Simulation summary

1. CaPd2 in P6_3/mmc, No. 194: r2SCAN ⟨V_Bader⟩(Ca) 13.6 Å^3, ⟨V_Bader⟩(Pd) 21.4 Å^3
2. BaSrZrS4 in I4mm, No. 107: HSE06 calculated bandgap energy 1.2 eV